We ran r²SCAN, with HSE06's ε∞ on Gd3 In1 O6 in #148 and found that its low-frequency dielectric constant is 12. We ran r²SCANh on Na3VO4 in Pmn21 and found that its high-frequency dielectric constant ε∞ is 2.49, its min. optical phonon freq. (Γ point) is 91 cm^-1 and its highest zone-centre phonon wavenumber with the longitudinal-optical (LO) correction is 921 cm^-1. When Ba3 Sn2 in #127 is calculated with r²SCAN+rVV10, with independent particles, the film k at 365 nm is 1.87 and the refractive index n of the film at 365 nm is 2.11. We ran r2SCAN on C1 N1 Th2 in #166 and found that its 1/α at 30.4 nm (TDDFT) is 22.1 nm, its 1/α at 58.4 nm (TDDFT) is 8.0 nm, its reflectivity at 30.4 nm (TDDFT) is 2.16 % and its reflectivity at 58.4 nm (TDDFT) is 8.6 %.